DD-PBE0 on HSE06 geometries gives a F_{O}-F_{O} pair in α-alumina (charge -1, spin 1/2, about C1 symmetry, nucleus: O with 4 Al at 1.80 to 2.06 Å, 2.97 Å from the atom with the most spin) (remark: this charge is never the stable one; the sign means little, as η is near 1) a ¹⁷O nuclear quadrupole coupling e²Qq/h of 2.34 MHz.

r2SCAN on HSE06 geometries predicts that Mg on Hf's site next to Nb on Hf's site in monoclinic HfO2 in P21/c (charge 0, spin 1/2, about C1 symmetry, nucleus: O with 3 Hf at 2.03 to 2.16 Å, 2.88 Å from the atom with the most spin) (remark: this charge is never the stable one) has a ¹⁷O nuclear quadrupole coupling e²Qq/h of -0.96 MHz and a site spin magnetisation (Voronoi-cell integration) of 0.037 electrons.

HSE06 gives Ni_{Zr} in monoclinic zirconia in P2₁/c (charge 0, spin 1, about C1 symmetry, nucleus: O with 3 Zr at 2.05 to 2.20 Å, 4.08 Å from the atom with the most spin) (remark: a lower, rearranged state exists; the sign means little, as η is near 1) a ¹⁷O nuclear quadrupole coupling e²Qq/h of 1.10 MHz and a quadrupolar asymmetry parameter η_Q of 0.97.

r2SCAN on HSE06 geometries predicts that a Hᵢ-F_{O} pair in zircon-type hafnium silicate (charge -1, spin 1/2, about C1 symmetry, nucleus: O with 1 Si at 1.65 Å and 2 Hf at 2.16 to 2.22 Å, 4.43 Å from the atom with the most spin) (remark: this charge is never the stable one; the sign means little, as η is near 1) has a ¹⁷O nuclear quadrupole coupling e²Qq/h of 3.11 MHz.

r2SCAN on HSE06 geometries gives a v_{O}-Ge_{La} pair in A-lanthanum oxide (charge 0, spin 1/2, on the O site with 4 La at a mean 2.39 Å, about Cs symmetry, nucleus: O with 1 Ge at 1.91 Å and 3 La at 2.49 to 2.64 Å, 1.91 Å from the atom with the most spin, mean of 2 alike) (remark: this charge is never the stable one) a ¹⁷O nuclear quadrupole coupling e²Qq/h of -3.64 MHz and a site spin magnetisation (Voronoi-cell integration) of 0.052 electrons.

r2SCAN on HSE06 geometries predicts that a Hᵢ-Ti_{Mg} pair in rock-salt magnesium oxide (charge 0, spin 1/2, about Cs symmetry, nucleus: O with 5 Mg at 2.00 to 2.25 Å, 1 H at 2.01 Å and 1 Ti at 2.18 Å, 2.18 Å from the atom with the most spin) (remark: the sign means little, as η is near 1) has a ¹⁷O nuclear quadrupole coupling e²Qq/h of -1.18 MHz.

r2SCAN on HSE06 geometries predicts that Hf on Ge's site next to P on Ge's site in alpha-quartz GeO2 in P3121 (charge 0, spin 1/2, about C1 symmetry, nucleus: O with 2 Ge at 1.73 to 1.77 Å, 1.77 Å from the atom with the most spin) (remark: this charge is never the stable one) has a ¹⁷O nuclear quadrupole coupling e²Qq/h of -7.32 MHz and a site spin magnetisation (Voronoi-cell integration) of 0.080 electrons.

r2SCAN on HSE06 geometries gives a Zn_{In}-Ga_{In} pair in bixbyite indium oxide in Ia3̄ (charge 0, spin 1/2, on the In site with 6 O at a mean 2.18 Å and the In site with 6 O at a mean 2.19 Å, about C1 symmetry, nucleus: O with 4 In at 2.13 to 2.27 Å, 2.71 Å from the atom with the most spin) (remark: a lower, rearranged state exists) a ¹⁷O nuclear quadrupole coupling e²Qq/h of -1.16 MHz and a site spin magnetisation (Voronoi-cell integration) of 0.080 electrons.

r2SCAN on HSE06 geometries predicts that a W_{Hf}-La_{Hf} pair in HfZrO₄ (HZO) in Pc (polar orthorhombic phase, Hf and Zr in alternate (001) planes, charge -1, spin 1, about C1 symmetry, nucleus: O with 1 W at 2.07 Å, 1 Hf at 2.14 Å and 1 Zr at 2.15 Å, 2.07 Å from the atom with the most spin) (remark: the sign means little, as η is near 1) has a ¹⁷O nuclear quadrupole coupling e²Qq/h of 2.58 MHz.

r2SCAN on HSE06 geometries gives a N_{O}-Al_{Ti} pair in anatase (titanium dioxide) (charge +1, spin 1/2, about Cs symmetry, nucleus: O with 1 N at 1.33 Å and 2 Ti at 2.02 to 2.16 Å, 1.33 Å from the atom with the most spin) a ¹⁷O nuclear quadrupole coupling e²Qq/h of -9.83 MHz and a site spin magnetisation (Voronoi-cell integration) of 0.286 electrons.

HSE06 gives a v_{O}-F_{O} pair in ZrSiO₄ (zirconium silicate) in I4₁/amd (charge 0, spin 1/2, about Cs symmetry, nucleus: O with 1 Si at 1.63 Å and 2 Zr at 2.14 to 2.26 Å, 3.05 Å from the atom with the most spin, mean of 2 alike) (remark: this charge is never the stable one; the sign means little, as η is near 1) a ¹⁷O nuclear quadrupole coupling e²Qq/h of -2.81 MHz and a quadrupolar asymmetry parameter η_Q of 0.93.

r2SCAN on HSE06 geometries gives Te_{O} in α-quartz silica (charge +1, spin 1/2, about C1 symmetry, nucleus: O with 2 Si at 1.62 to 1.63 Å, 3.13 Å from the atom with the most spin) a ¹⁷O nuclear quadrupole coupling e²Qq/h of -5.37 MHz and a site spin magnetisation (Voronoi-cell integration) of 0.024 electrons.